First-principles data

| formula | functional | distance from the center of the largest interstitial hole to the nearest nucleus [Å] |
|---|---|---|
| MoSi₂ (C11b), (105)[010] symmetric tilt grain boundary | DFT-r2SCAN | 2.10 |